crystal & space group & case & theory & remark & result \\
\hline
clean β-Si$_3$N$_4$(0001) surface & - & gain peak (mostly the rock of CH3 bonded to C; the lower in wavenumber of 2 such) in the infrared difference spectrum (after less before, reacting groups only, field normal to the surface, 20 cm-1 line width) of the step Hf(NEtMe)4 → Hf(NEtMe)3* + NEtMe*, simulation cell of 1.5 nm² & r²SCAN+rVV10 & such values missed their lab check in r2SCAN+rVV10; the product may have lower forms & harmonic wavenumber 1005 cm-1 \\
fluorinated ZnO(10-10) in the wurtzite structure, 11.9×10¹⁴ F/cm² & - & reaction Zn* + F* + SiCl4(g) → ZnCl* + SiFCl3(g) at a top Zn atom (originally bonded to 4 F and 1 O), cell area 1.34 nm² & RPBE//r²SCAN+rVV10 & not checked against measurements; the surface is metastable, as it has a lower form & reaction energy of the ligand's uptake -0.83 eV \\
gaseous GaH(OtBu) & - & name: (tert-butoxo)hydridogallium & ωB97X-D3(BJ) & - & Hirshfeld charge on the Ga atom 0.34 e; Hirshfeld charge on the lone H on the central Ga -0.11 e; Hirshfeld charge on the tert-butoxo ligand -0.23 e; Hirshfeld spin population on the Ga atom 0.70; Hirshfeld spin population on the lone H on the central Ga 0.16; Hirshfeld spin population on the tert-butoxo ligand 0.14 \\
gaseous TiCl4(PH3)⁻ & - & doublet, anion of: tetrachloro(phosphine)titanium & ωB97X-D3(BJ) & - & Hirshfeld charge on the Ti atom 0.19 e; least positive Hirshfeld charge on one Cl atom -0.35 e; most positive Hirshfeld charge on one Cl atom -0.32 e; Hirshfeld charge on the phosphine ligand 0.10 e; Hirshfeld spin population on the Ti atom 0.89; Hirshfeld spin population on each Cl atom 0.03 \\
CH2C(C)CH adsorbed on Al-terminated RuAl(100) precovered with 1.9 tmm per nm² & - & 1.07 nm² cell, tmm: trimethylenemethane & optB88-vdW//rev-vdW-DF2 & the same calculation in rev-vdW-DF2 missed its lab check on clean surfaces & formation energy (against CH4(g) and H2(g)) 5.69 eV; change in adsorption energy from the clean surface (positive if weaker) -0.04 eV \\
dissociative electron capture by gaseous MoCl$_3$Br$_2$ to give MoCl$_2$Br$_2$⁻ and atomic chlorine & - & - & B2GP-PLYP-D3(BJ)//ωB97X-D3(BJ) & not checked against measurements & thermochemical threshold energy at 0 K -0.63 eV \\
(2×1)-reconstructed Si(100) surface with each dimer atom capped by one F & - & surface F atom (bonded to Si, and to Hf of the adsorbate; level with the adsorbate-free surface's top heavy atom) beside intact adsorbed HfCl4, at a coverage of 0.85/nm² & PBEsol ΔSCF on r²SCAN+rVV10 geometries & its lab check passed, but had no case like this; at best metastable, as a reacted form is lower & core-level F 1s binding energy (from the vacuum level of the adsorbate-free surface, calibrated to one measured line) 692.18 eV \\
amorphous 3:2:1 indium-gallium-zinc oxide & - & O atom (neighbours In at 2.08 Å (which has 4 O), In at 2.10 Å (6 O), In at 2.11 Å (5 O), In at 2.23 Å (6 O); 2.82 Å from the defect) at an O vacancy (charge +2; the missing O was bonded to 4 In; nearest metals In at 2.4 Å, In at 2.6 Å, In at 2.6 Å, In at 2.7 Å and Ga at 3.8 Å) & r2SCAN & such values missed their lab check; a learned potential made the glass & quadrupole coupling C_Q of ¹⁷O 2.04 MHz; field-gradient asymmetry η 0.69 \\
monoclinic HfO2 & P21/c & Y on Hf's site, charge 0, spin 1/2, about C1 symmetry, nucleus: Hf with 7 O at 2.04 to 2.22 Å, 2.14 Å from the atom with the most spin, mean of 2 alike & HSE06 & a lower, rearranged state exists; the isotropic part lacks core polarization & isotropic ¹⁷⁷Hf hyperfine coupling a -17.6 MHz; axial ¹⁷⁷Hf hyperfine coupling b (A∥ = a + 2b) -0.73 MHz \\
W & Im-3m & interstitial I, under 1 bar each of HI and H2, if no compound forms & RPBE on rescaled r²SCAN geometries & not checked against measurements; the small cell strains the interstitial, raising its energy & log10 of the solubility in I atoms per host atom (100 °C) -196.7; log10 of the solubility in I atoms per host atom (400 °C) -111.2; log10 of the solubility in I atoms per host atom (800 °C) -71.5 \\
transition state for the gas-phase protolysis reaction MoOF$_4$ + HCl → MoOClF$_3$ + HF & - & singlet-state reaction & ωB97X-D3(BJ) & - & Mo-F distance (breaking bond) 2.10 Å; Mo-F Mayer bond order (breaking bond) 0.44; H-Cl distance (breaking bond) 1.59 Å; H-Cl Mayer bond order (breaking bond) 0.45; Mo-Cl distance (forming bond) 2.61 Å; Mo-Cl Mayer bond order (forming bond) 0.60 \\
Hf$_2$Si & #140 & 0.2 at.% Hf-rich & r²SCAN + transition-state theory with r²SCAN vibrations & this method missed its lab check on diffusion in compounds; a lower path may exist & Arrhenius activation energy at 300 °C of the net-transport (not tracer) diffusivity of Hf (in the basal plane) 5.92 eV; log10 of the net-transport (not tracer) diffusivity of Hf in cm²/s at 100 °C (in the basal plane) -82.2; log10 of the net-transport (not tracer) diffusivity of Hf in cm²/s at 300 °C (in the basal plane) -54.3; log10 of the net-transport (not tracer) diffusivity of Hf in cm²/s at 400 °C (in the basal plane) -46.5; prefactor of the net-transport (not tracer) diffusivity of Hf (in the basal plane) 0.007 cm²/s; activation volume of the net-transport (not tracer) diffusivity of Hf (in the basal plane) 0.77 atomic volumes \\
the Si adatom on Si/Ti-terminated Mn5Si3-type Ti5Si3(10-10) & - & ideal cut, lowest-energy termination & PBEsol & not checked against measurements; a lower form of the defect may exist & effective formation energy (against the bulk, stoichiometric crystal at 300 °C) 2.03 eV \\
gas-phase reaction SiCl3(OSiH3) → SiCl3 + OSiH3 & - & - & a collision-limit estimate on CCSD(T)//PBE0-D3(BJ) & not checked against measurements & log10 of an upper bound on the high-pressure rate constant in s⁻¹ (200 °C) -44.1; log10 of an upper bound on the high-pressure rate constant in s⁻¹ (300 °C) -33.1; log10 of an upper bound on the high-pressure rate constant in s⁻¹ (400 °C) -25.3 \\
InGaZnO$_4$ quenched into the amorphous state at 270 K ps⁻¹ & - & O atom (bonded to 1 In and 3 Zn; 3.32 Å from the defect) at an O vacancy holding one H (charge -1; as H on metal; the missing O was bonded to 1 In, 1 Ga and 2 Zn; nearest metals Zn at 1.8 Å, In at 2.0 Å, Ga at 2.2 Å, Zn at 2.3 Å and In at 3.4 Å) & LAK on r²SCAN geometries & such values missed their lab check; a learned potential made the glass; it may ionize in a larger cell; metals trap two of the electrons, and in HSE06 such forms are almost never as stable as charge +1; includes a lasting rearrangement of the glass & quadrupole coupling C_Q of ¹⁷O 2.55 MHz \\
benzaldehyde adsorbed on hydroxylated monoclinic ZrO2(-111), with 4.5 bridging OH per nm² & - & undissociated, 0.75 molecules/nm² & HSE06-D3//r²SCAN+rVV10 & not checked against measurements; a bond of the surface opens & adsorption energy (negative if bound) -1.64 eV \\